Simulation summary

LDA run on tetragonal (P42/nmc) ZrO2 with Al on 6.25% of the cation sites and compensating vacancies on 1.56% of the O sites, clamped to the polar phase's (111) plane at 0% biaxial strain, in its own lowest orientation, one quasi-random Zr30Al2O63 cell (remark: not checked against measurements) finished: mean optical permittivity = 5.44
HSE06 run on diamond cubic elemental silicon (space group Fd-3m, cubic), substitutional silver, in its lowest form at each charge (remark: the spin is unsure) finished: transition level above the valence band top at a hydrostatic volume change of +1.5% (-1/-2) = 1.129 eV
RPBE//rev-vdW-DF2 run on BH3* + F* → BH2* + HF* over Mo(110) at an F precoverage of 7.1 per nm², 1.12 nm² cell (remark: the layer rearranges into a higher form than its reference, and a lower one may exist) finished: activation barrier from the separately adsorbed reactants = 1.30 eV, energy of the transition state less that on the clean surface, both relative to the gas = 0.97 eV
PBEsol run on cobalt disilicide, (553)-oriented surface, fluorite structure, unreconstructed, terrace ending in a whole Si-Co-Si layer, vicinal to (111), third lowest-energy edge termination in PBEsol at midway chemical potentials, whose least coordinated atom is Co with 4 neighbours, with 1 fewer Si atom per period than the crystal and its terraces would have (remark: not checked against measurements) finished: work function = 4.81 eV